DFT results

DFT-r2SCAN run on α-quartz SiO2 [P3221], interstitial H next to interstitial O, charge 0, C1 symmetry finished: distance H···O (to the nearest acceptor that the defect's H faces) = 1.902 Å, bond length O-H (at the defect) = 0.977 Å, net spin moment = 1 μB
DFT-r2SCAN run on baddeleyite-type hafnium(IV) oxide, H interstitial complexed with the N interstitial (H_i–N_i), charge +2, C1 symmetry (remark: the structure may be metastable in r2SCAN) finished: distance H···O (to the nearest acceptor that the defect's H faces) = 2.043 Å, bond length N-H (at the defect) = 1.031 Å, net spin moment = 0 μB
DFT-r2SCAN run on m-zirconium(IV) oxide, Sr-for-Zr substitution complexed with the H interstitial (Sr_Zr–H_i), charge -1, C1 symmetry, atom: the defect's H, with 1 O and 2 Zr as neighbours (remark: the structure may be metastable in r2SCAN) finished: distance H···O (to the nearest acceptor that the O-H faces) = 1.8 Å, distance O···O (to the nearest acceptor that the O-H faces) = 2.55 Å, angle O-H···O (to the nearest acceptor that the O-H faces) = 131 degrees